At the optB88-vdW level, Mn2CoAl (space group F-43m) (remark: doubtful: the moment doesn't fit the electron count, so bands are partly filled on this k-mesh) shows a highest spin magnetic moment among all atomic sites of 2.846 Bohr magnetons.
According to MS-PBEl, Ba3CaSr2Fe2O12 (space group P-4) has a highest spin magnetic moment among all atomic sites of 2.329 Bohr magnetons.
According to TASK, Cs4RhO4 (space group C2/m) has a highest spin magnetic moment among all atomic sites of 1.653 Bohr magnetons.
According to HSE, Co_Cu in Rh2Cu (space group P-3m1) (1 in every 9 substituted) has a highest spin magnetic moment among all atomic sites of 2.589 Bohr magnetons.
According to r²SCAN, a (11-20)-oriented surface of BaIrSbO6 (space group P312) (8.0-Å-thick slab) has a highest spin magnetic moment among all atomic sites of 0.484 Bohr magnetons.
At the optB88-vdW level, a (001)-oriented surface of Tl2ReCl2Br4 (space group C2/m) (11.8-Å-thick slab) (remark: not the ground state) shows a highest spin magnetic moment among all atomic sites of 2.239 Bohr magnetons.
At the r²SCAN level, W substituting for La in delafossite LaCuO2 (space group R-3m) (1 in 8) (remark: doubtful) shows a highest spin magnetic moment among all atomic sites of 1.751 Bohr magnetons.
At the r²SCAN level, Re_Mg in β-NaFeO2-type magnesium silicon nitride (Re doping level: 12.5%) (remark: doubtful: differences from other cells or methods may come from unequal k-meshes, smearings or other settings) shows a highest spin magnetic moment among all atomic sites of 0.455 Bohr magnetons.
At the r²SCAN level, a (11-20)-oriented surface of BaOsFeO6 (space group P312) (7.6-Å-thick slab) shows a highest spin magnetic moment among all atomic sites of 3.891 Bohr magnetons.
According to GGA-PBEsol, natrochalcite-type NaH3Co2Mo2O10 has a highest spin magnetic moment among all atomic sites of 2.505 Bohr magnetons.
According to GGA-PBEsol, the (010) surface of Cu3Nb2O8 (space group P-1) (9.6 Å film) (remark: not the ground state) has a highest spin magnetic moment among all atomic sites of 0.559 Bohr magnetons.
At the DD-PBE0 level, MgVO3 (space group Cmcm) shows a highest spin magnetic moment among all atomic sites of 1.023 Bohr magnetons.